tetragonal WSi2 (I4/mmm), (001) surface, 7.8 Å film by DFT-LDA -> calculated band gap 0.00 eV; vs experiment: WSi2 (hexagonal, P6222): band gap 0.4 eV (film, resistivity vs temperature)
YNbO4 (yttrium niobium oxide) (P2_1, monoclinic) by MACE-MPA-0+D3(BJ) (machine-learned potential) -> energy of formation -3.22 eV/atom
Bi2Sb2STe5 (Cm, monoclinic) by GGA-PBEsol (remark: without LO-TO splitting) -> top optical phonon 212 cm-1
NbN (niobium nitride) (Amm2, orthorhombic), substitutional tantalum on the niobium site (Ta_Nb), under -1.2% of biaxial strain in the (10-10) plane, 6.25% Ta by GGA-PBE -> density of states within about 0.4 eV of the Fermi level 0.128 states/eV per atom
SnP (tin phosphide) (P-3m1, trigonal), substitutional bismuth on the tin site (Bi_Sn), 1 in 18 by GGA-PBE -> density of states within about 0.4 eV of the Fermi level 0.245 states/eV per atom
Zn4S2SeTe (Pm, monoclinic), neutral zinc antisite on the tellurium site (Zn_Te), 32-atom cell by GGA-PBE -> mean outward shift of the defect site's first shell of neighbours -0.113 Å, largest shift of a host atom 0.707 Å
monoclinic NbTe2 (C2/m), (010) surface, 3.6 Å film by GGA-PBEsol -> density of states within about 0.2 eV of the Fermi level 0.925 states/eV per atom
In2Hf2O7 (indium hafnium oxide) (C2/m, monoclinic), (010)-oriented surface, 13.5 Å film by GGA-PBEsol -> ionization energy 7.02 eV